[r2SCAN+rVV10] CoSiTe4 (P1): volume per atom = 26 Å³/atom
[DFT-r2SCAN] NbV3Cr4Al4 intermetallic (P-3m1, trigonal): B0 = 118 GPa
[r2SCAN+rVV10] NiGaSbS4 (Pm, monoclinic): calculated density = 4.19 g/cm3, formation energy with respect to competing phases = 17 meV atom⁻¹, cohesive energy of the solid = 3.84 eV atom⁻¹
[diffusion Monte Carlo on cohesion (with LDA's fixed nodes, against r2SCAN+rVV10)] AlAsO4 (I-4, tetragonal): DMC correction to the cohesive energy = -0.01 eV atom⁻¹
[DFT-r2SCAN] LaMnFeCrN4 (I-4): volume per atom = 12 Å³/atom
[DFT-r2SCAN] ZnHfMoO6 (zinc hafnium molybdenum oxide) (Pnc2, orthorhombic): calculated minimum direct band gap = 2.23 eV
[DFT-HSE06] MgAl2Se4 (Pnma): calculated energy gap = 3.1 eV
[r2SCAN+rVV10] Ga3S7 (gallium sulfide) (Pc, monoclinic): calculated density = 3.07 g/cm3, formation energy with respect to competing phases = 21 meV atom⁻¹, cohesive energy of the solid = 3.65 eV atom⁻¹
[DFT-r2SCAN] V2RuSi6 (vanadium ruthenium silicide) (C2, monoclinic): formation energy = -0.4 eV atom⁻¹
[r2SCAN+U] GeMoO4 (I41md): rigidity modulus = 111 GPa, modulus of elasticity = 289 GPa
[DFT-r2SCAN] Co5Ga6 intermetallic (Immm, orthorhombic), (001) surface: vacuum work function = 4.5 eV
[r2SCAN+rVV10] KHgAs (P63/mmc), (11-24) surface: ionization potential (IP) = 3.9 eV